Calculated properties

PBEsol ΔSCF on r²SCAN+rVV10 geometries gives a Co atom (in C11H10Co2O5; bonded to 4 C, and to 4 Co of the surface) of the adsorbed product of the step CCTBA → CO* + C11H10Co2O5* (CCTBA dissociates at its Co-C bond) on bare Co(0001) slab (surface coverage 1.19 nm⁻²) (remark: its lab check passed, but had no case like this; the product may have lower forms; about the mean of a spin-split line; less sure for a transition metal in a compound) a binding energy offset of the cobalt 2p3/2 photoemission peak from the substrate's own peak of 0.65 eV.
DFT (PBEsol) gives a single Rh adatom at a close-packed step of Al(100) (remark: the same calculation in r2SCAN+rVV10 missed its lab check on barriers; the adatom is metastable, as it's lower once it enters or rearranges the surface) an E_a for hopping along the step foot of 0.737 eV.
r²SCAN+rVV10 predicts that the ligand transfer F* + HCOOH → HCOO* + HF, which hands HCOO to a top Zr atom (originally bonded to 6 F) on (-111)-oriented β-ZrF4 surface (cell area 1.80 nm²) (remark: the product has a lower form) has a new O–Zr bond length in the product of 1.92 angstrom.
HSE06 hybrid DFT gives the hydrogen interstitial (H_i) in the vicinity of the bixbyite In2O3(001)–amorphous Al2O3 interface (distance to interface 2 = 4.9 Å, in a-Al2O3, CN(O) = 1 at q = +1, CN(Al) = 2 at q = -1) (remark: one site in one model; one charge is only metastable; its depth differs with its charge; this method missed its lab check; includes rebonding) a mass-weighted structural difference between the equilibrium geometries in charge states +1 and -1 of 12.8 amu^½ Å.
HSE06-D3(BJ)//r²SCAN+rVV10 with a ωB97M-V cluster correction gives the reaction InCl3(g) → InCl2* + Cl* (dissociative adsorption) at the two atoms of one dimer (bare Ge and bare Ge) on Ge(001)-(2×1):H surface, apart from the reacting sites (surface supercell of 2.56 nm²) (remark: not checked against measurements) a ΔE_rxn from the separated reactants to the product of -2.46 eV.
HISS + one-dimensional multiphonon theory with HSE06 coupling gives Y-site Bi (BiY) in cubic Y2O3 (Y site in a shell of 6 O, mean radius 2.28 Å, charge states +2 and +1 with net moments of 0 μB and 1 μB respectively) (remark: one charge is never the lowest (negative U); from an extrapolated curve; other routes probably dominate; such values missed their lab check badly, and real capture can be far faster) a direct non-radiative multiphonon capture cross-section for electrons at room temperature, defect initially in charge state +2 of 1.6e-20 cm².
optB86b-vdW on r²SCAN geometries gives Mn migration by the vacancy mechanism in W2C (P-31m) (on W's site, paired with a vacancy of W) a local magnetic moment on Mn in the most stable configuration of 2.20 Bohr magnetons.
DFT (PBEsol) gives the solute element Ag at the (111)-oriented free surface of Rh (Fm-3m, cubic) (surface: vicinal (332) (unreconstructed), step: B (close-packed, triangular microfacet), terrace width: 12.3 Å, coverage: 1 Ag/8.0 Å of step, configuration: step-attached adatom) (remark: converged only to about 0.04 eV) a work function change relative to the clean surface of -0.08 eV.